Computed values

We ran hybrid DFT (HSE06) on OsSi4As4 (P1) and found that its calculated band gap is 2.0 eV.
We ran r²SCAN+rVV10 on CaTiN₂ (I-42d) and found that its calculated band gap is 3.0 eV.
We ran hybrid DFT (HSE06) on BaZn₄SiP₂ (P4/mmm) and found that its calculated band gap is 0.0 eV.
When TlGeBr₃ (Pnma) is calculated with r²SCAN+rVV10, the calculated band gap is 1.1 eV.
When LaTaO₄ (P2/c) is calculated with DD-r²SCANH with spin-orbit coupling, the calculated band gap is 6.5 eV.
We ran DFT (r2SCAN) on TlYS2 (R-3m) and found that its calculated band gap is 1.8 eV.
When K₂Pb₂TeSe₂ (C2/c) is calculated with hybrid DFT (HSE06), the calculated band gap is 1.6 eV.
We ran r²SCAN+U on Cs2CoO3 (Cc) and found that its calculated band gap is 1.1 eV.
We ran r²SCAN+U on NiPdPt₂O₆ (Immm) and found that its calculated band gap is 0.3 eV.
We ran DFT (r2SCAN) on NbSn₁₂ (Cmmm) and found that its calculated band gap is 0.0 eV.
When Cs₃Mo₂Cl₉ (R3m) is calculated with DFT (PBE), the calculated band gap is 1.5 eV.
We ran hybrid DFT (HSE06) on CsCuO (Cmcm) and found that its calculated band gap is 2.2 eV.
When Cs3RbO2 (Pm) is calculated with hybrid DFT (HSE06), the calculated band gap is 2.0 eV.
When Mg₃Au (I4/mmm) is calculated with DFT (PBEsol), the calculated band gap is 0.0 eV.
When BC₄N (P3m1) is calculated with r²SCANh, the calculated band gap is 4.0 eV.
When K₃BeH₅ (I4/mcm) (start: r²SCAN) is calculated with GW (G0W0@r²SCAN), the calculated band gap is 6.9 eV.